r2SCAN+U run on Sr3Co2O4Cl2 (space group I4/mmm) finished: conduction-band density-of-states effective mass = 2.2 m₀, conduction band effective density of states Nc at 300 K = 8.4e+19 cm^-3, ΔE to next CB (same spin) = 0.73 eV, mh = 0.99 m₀, density-of-states mass md* for holes = 3.0 m₀, NV (300 K) = 1.3e+20 cm^-3
r2SCAN+rVV10 run on C10H8Br2N2Zn (space group P-1) finished: conduction-band density-of-states effective mass = 5.2 m₀, conduction band effective density of states Nc at 300 K = 2.9e+20 cm^-3, splitting between the lowest and second-lowest conduction bands = 0.03 eV, mh = 4.9 m₀, density-of-states mass md* for holes = 9.6 m₀, NV (300 K) = 7.5e+20 cm^-3
r2SCAN+rVV10 run on C9H9ClCuN5 (space group P-1) finished: conduction-band density-of-states effective mass = 3.0 m₀, conduction band effective density of states Nc at 300 K = 1.3e+20 cm^-3, splitting between the lowest and second-lowest conduction bands = 0.32 eV, mh = 19 m₀, density-of-states mass md* for holes = 14 m₀, NV (300 K) = 1.3e+21 cm^-3
r2SCAN+rVV10 run on francium mercury chloride Fr3Hg2Cl7 (space group I4/mmm) finished: conduction-band density-of-states effective mass = 0.51 m₀, conduction band effective density of states Nc at 300 K = 9e+18 cm^-3, splitting between the lowest and second-lowest conduction bands = 1.44 eV, mh = 0.75 m₀, density-of-states mass md* for holes = 2.1 m₀, NV (300 K) = 7.5e+19 cm^-3
r2SCAN meta-GGA run on Tb3CuGeSe7 (space group P6_3) finished: conduction-band density-of-states effective mass = 0.85 m₀, conduction band effective density of states Nc at 300 K = 2e+19 cm^-3, splitting between the lowest and second-lowest conduction bands = 0.45 eV, mh = 0.93 m₀, density-of-states mass md* for holes = 1.7 m₀, NV (300 K) = 5.6e+19 cm^-3
r2SCAN+rVV10 run on silver aluminum selenide (space group P4_2/m) finished: conduction-band density-of-states effective mass = 0.70 m₀, conduction band effective density of states Nc at 300 K = 1.5e+19 cm^-3, splitting between the lowest and second-lowest conduction bands = 0.35 eV, mh = 0.71 m₀, density-of-states mass md* for holes = 1.2 m₀, NV (300 K) = 3.5e+19 cm^-3
r2SCAN meta-GGA run on LiAlAs2O7 (space group C2) finished: conduction-band density-of-states effective mass = 0.48 m₀, conduction band effective density of states Nc at 300 K = 8.3e+18 cm^-3, splitting between the lowest and second-lowest conduction bands = 2.86 eV, mh = 3.2 m₀, density-of-states mass md* for holes = 5.3 m₀, NV (300 K) = 3.1e+20 cm^-3
r2SCAN meta-GGA run on tugtupite (Na4BeAlSi4O12Cl) finished: conduction-band density-of-states effective mass = 0.51 m₀, conduction band effective density of states Nc at 300 K = 9.2e+18 cm^-3, splitting between the lowest and second-lowest conduction bands = 3.27 eV, mh = 21 m₀, density-of-states mass md* for holes = 17 m₀, NV (300 K) = 1.8e+21 cm^-3
r2SCAN+rVV10 run on MgSe (space group P42/mnm) finished: conduction-band density-of-states effective mass = 0.23 m₀, conduction band effective density of states Nc at 300 K = 2.7e+18 cm^-3, splitting between the lowest and second-lowest conduction bands = 1.18 eV, mh = 1.4 m₀, density-of-states mass md* for holes = 2.1 m₀, NV (300 K) = 7.8e+19 cm^-3
r2SCAN+rVV10 run on rubidium silver thorium sulfide Rb2Ag2ThS4 (space group C2/m) finished: conduction-band density-of-states effective mass = 0.81 m₀, conduction band effective density of states Nc at 300 K = 1.8e+19 cm^-3, splitting between the lowest and second-lowest conduction bands = 0.34 eV, mh = 1.2 m₀, density-of-states mass md* for holes = 2.6 m₀, NV (300 K) = 1.1e+20 cm^-3
r2SCAN+rVV10 run on rubidium yttrium beryllium chloride RbYBe2Cl8 (space group R-3) finished: conduction-band density-of-states effective mass = 9.0 m₀, conduction band effective density of states Nc at 300 K = 6.8e+20 cm^-3, splitting between the lowest and second-lowest conduction bands = 0.00 eV, mh = 6.6 m₀, density-of-states mass md* for holes = 10 m₀, NV (300 K) = 8.3e+20 cm^-3
r2SCAN+rVV10 run on potassium scandium tin bromide KScSn2Br8 (space group P2/m) finished: conduction-band density-of-states effective mass = 1.5 m₀, conduction band effective density of states Nc at 300 K = 4.8e+19 cm^-3, splitting between the lowest and second-lowest conduction bands = 0.19 eV, mh = 1.3 m₀, density-of-states mass md* for holes = 1.9 m₀, NV (300 K) = 6.8e+19 cm^-3
r2SCAN+rVV10 run on cesium gold vanadium sulfide Cs2AuVS4 (space group Fddd) finished: conduction-band density-of-states effective mass = 3.3 m₀, conduction band effective density of states Nc at 300 K = 1.5e+20 cm^-3, splitting between the lowest and second-lowest conduction bands = 0.01 eV, mh = 1.6 m₀, density-of-states mass md* for holes = 2.6 m₀, NV (300 K) = 1e+20 cm^-3
r2SCAN+U run on Na2MgMnF6 (space group P21/c) finished: conduction-band density-of-states effective mass = 0.34 m₀, conduction band effective density of states Nc at 300 K = 5e+18 cm^-3, ΔE to next CB (same spin) = 2.40 eV, separation between the spin-up and spin-down conduction band minima = 0.46 eV, mh = 30 m₀, density-of-states mass md* for holes = 16 m₀
r2SCAN meta-GGA run on Na2Ca(CO3)2 (space group R-3) finished: conduction-band density-of-states effective mass = 1.3 m₀, conduction band effective density of states Nc at 300 K = 3.9e+19 cm^-3, splitting between the lowest and second-lowest conduction bands = 0.04 eV, mh = 7.4 m₀, density-of-states mass md* for holes = 12 m₀, NV (300 K) = 1e+21 cm^-3
r2SCAN+rVV10 run on Rb2HfCl4F2 (space group C2/m) finished: conduction-band density-of-states effective mass = 3.7 m₀, conduction band effective density of states Nc at 300 K = 1.8e+20 cm^-3, splitting between the lowest and second-lowest conduction bands = 1.00 eV, mh = 3.2 m₀, density-of-states mass md* for holes = 4.6 m₀, NV (300 K) = 2.5e+20 cm^-3
r2SCAN meta-GGA run on barium copper gallium sulfide BaCu3GaS4 (space group P3_221) finished: conduction-band density-of-states effective mass = 0.20 m₀, conduction band effective density of states Nc at 300 K = 2.2e+18 cm^-3, splitting between the lowest and second-lowest conduction bands = 0.57 eV, mh = 1.9 m₀, density-of-states mass md* for holes = 2.3 m₀, NV (300 K) = 8.8e+19 cm^-3
r2SCAN+rVV10 run on barium strontium silver antimonide BaSrAg2Sb2 (space group P-3m1) finished: conduction-band density-of-states effective mass = 1.1 m₀, conduction band effective density of states Nc at 300 K = 3.1e+19 cm^-3, splitting between the lowest and second-lowest conduction bands = 0.33 eV, mh = 0.15 m₀, density-of-states mass md* for holes = 0.29 m₀, NV (300 K) = 4e+18 cm^-3
r2SCAN+U+rVV10 run on lithium thallium chromium bromide Li3Tl3CrBr8 (space group C2/m) finished: conduction-band density-of-states effective mass = 2.4 m₀, conduction band effective density of states Nc at 300 K = 9.5e+19 cm^-3, ΔE to next CB (same spin) = 0.75 eV, separation between the spin-up and spin-down conduction band minima = 0.18 eV, mh = 3.9 m₀, density-of-states mass md* for holes = 2.6 m₀
r2SCAN+rVV10 run on calcium tin iodide Ca2SnI6 (space group P-31m) finished: conduction-band density-of-states effective mass = 2.2 m₀, conduction band effective density of states Nc at 300 K = 8.1e+19 cm^-3, splitting between the lowest and second-lowest conduction bands = 0.00 eV, mh = 1.1 m₀, density-of-states mass md* for holes = 1.1 m₀, NV (300 K) = 3e+19 cm^-3
r2SCAN+rVV10 run on Cs2NiP2S6 (space group P2_1/c) finished: conduction-band density-of-states effective mass = 15 m₀, conduction band effective density of states Nc at 300 K = 1.5e+21 cm^-3, ΔE to next CB (same spin) = 0.00 eV, mh = 3.9 m₀, density-of-states mass md* for holes = 4.4 m₀, NV (300 K) = 2.3e+20 cm^-3
r2SCAN meta-GGA run on La2Mg3SiP6 (space group Pnma) finished: conduction-band density-of-states effective mass = 1.4 m₀, conduction band effective density of states Nc at 300 K = 4.1e+19 cm^-3, splitting between the lowest and second-lowest conduction bands = 0.00 eV, mh = 1.2 m₀, density-of-states mass md* for holes = 3.7 m₀, NV (300 K) = 1.8e+20 cm^-3
r2SCAN meta-GGA run on gallium vanadate (space group Pnc2) finished: conduction-band density-of-states effective mass = 13 m₀, conduction band effective density of states Nc at 300 K = 1.1e+21 cm^-3, splitting between the lowest and second-lowest conduction bands = 0.00 eV, mh = 3.8 m₀, density-of-states mass md* for holes = 8.3 m₀, NV (300 K) = 6e+20 cm^-3
r2SCAN+U run on lithium lead cobalt oxide Li4PbCoO6 (space group C2) finished: conduction-band density-of-states effective mass = 5.1 m₀, conduction band effective density of states Nc at 300 K = 2.9e+20 cm^-3, ΔE to next CB (same spin) = 0.22 eV, mh = 2.8 m₀, density-of-states mass md* for holes = 3.7 m₀, NV (300 K) = 1.8e+20 cm^-3